* B20 PdGa: HSE density of states N(E) averaged over approximately EF ± 0.2 eV 0.211 states/eV per atom
* BaSrSb2As2 (space group Pm): HSE (remark: doubtful) density of states N(E) averaged over approximately EF ± 0.2 eV 0.298 states/eV per atom
* rhombohedral trinickel carbide, under uniaxial strain of +2% in the [11-20] direction, other dimensions fixed: r2SCAN+rVV10 density of states N(E) averaged over approximately EF ± 0.2 eV 0.624 states/eV per atom, E(ε) − E(0) 3.454 meV/atom, axial stress under uniaxial loading (tensile positive) 5.865 GPa
* Ba2GaO4 (space group I4/mmm): DFT-LDA density of states N(E) averaged over approximately EF ± 0.2 eV 1.165 states/eV per atom
* Hf3Si2 (space group P4/mbm), biaxial ε∥ = -1%, (110) plane: HSE03 density of states N(E) averaged over approximately EF ± 0.2 eV 0.557 states/eV per atom, E(ε) − E(0) 3.376 meV/atom, mean in-plane normal stress in the tension-positive convention -3.013 GPa
* Ta2NbMoC3 (space group R3m): r2SCAN+D3(BJ)+SOC density of states N(E) averaged over approximately EF ± 0.2 eV 0.421 states/eV per atom
* vanadium(IV) telluride (space group P-3m1): GGA-PBEsol density of states N(E) averaged over approximately EF ± 0.2 eV 0.899 states/eV per atom, average Fermi velocity 1.864 10⁵ m/s, spin polarisation of the electronic states near the Fermi level 69.29 %, max. atomic spin moment ms 1.303 μB
* TaNb3Se2 (space group P4mm), biaxial ε∥ = +1.5%, (001) plane: r2SCAN+D3(BJ) density of states N(E) averaged over approximately EF ± 0.2 eV 0.543 states/eV per atom, E(ε) − E(0) 9.113 meV/atom, mean in-plane normal stress in the tension-positive convention 5.145 GPa
* ZrSnSe2Te2 (space group P3m1): r2SCAN+rVV10 density of states N(E) averaged over approximately EF ± 0.2 eV 0.147 states/eV per atom
* Si7C (space group Amm2), biaxial ε∥ = -3%, (010) plane: GGA-PBEsol density of states N(E) averaged over approximately EF ± 0.2 eV 0.155 states/eV per atom, E(ε) − E(0) 17.14 meV/atom, mean in-plane normal stress in the tension-positive convention -4.993 GPa
* Ag2AsS3 (space group Imm2), -4.5% biaxial strain in the (100) plane: r²SCAN (remark: doubtful: the average over energy may be far from the value at the Fermi level itself, and can even change the other way) density of states N(E) averaged over approximately EF ± 0.2 eV 0.645 states/eV per atom
* CMo2 (space group P-3m1), biaxial ε∥ = -1.5%, (10-10) plane: mBEEF density of states N(E) averaged over approximately EF ± 0.2 eV 0.433 states/eV per atom, average Fermi velocity 6.828 10⁵ m/s, E(ε) − E(0) 10.39 meV/atom, mean in-plane normal stress in the tension-positive convention -9.197 GPa